Computed values

Crystal & Case & Method & Remark & ⁶⁹Ga principal hyperfine coupling constant (smallest in magnitude) [MHz] & Intermediate-magnitude principal value of the ⁶⁹Ga hyperfine tensor [MHz] & Gallium-69 hyperfine parameter along the principal axis of strongest coupling [MHz] \\
\hline
monoclinic gallium sesquioxide & Cd_Ga, charge 0, spin 1/2, on the Ga site with 6 O at a mean 2.00 Å, about C1 symmetry, nucleus: Ga with 6 O at 1.94 to 2.03 Å, 2.02 Å from the atom with the most spin & HSE06 & the isotropic part lacks core polarization & -44.9 & -45.4 & -45.5 \\
alpha-gallium mononitride & B_Ga-Mn_Ga complex, charge 0, spin 2, about C1 symmetry, nucleus: Ga with 4 N at 1.93 to 1.99 Å, 3.12 Å from the atom with the most spin & HSE06 & the isotropic part lacks core polarization & 10.7 & 11.6 & 14.3 \\